Computed values

| Crystal | Space group | Case | Functional | Remark | Decrease in the lattice contribution to the thermal conductivity at 300 K [%] | Added lattice thermal resistivity Δ(1/κ<sub>L</sub>) at 300 K [m K/kW] |
|---|---|---|---|---|---|---|
| 3C-SiC | F-43m | Fe on Si's site, charge -1, 5 unpaired electrons, no free-carrier scattering, 1e20 defects/cm³ | PBEsol (partly with r²SCAN force constants) + T-matrix and Boltzmann transport | the same calculation in r2SCAN missed its lab check on dopants that give free carriers; the defect's scattering is probably a little low; leaves out scattering by the defect's spin or reorientation; may not be converged in the phonon mesh | 50 | 2.1 |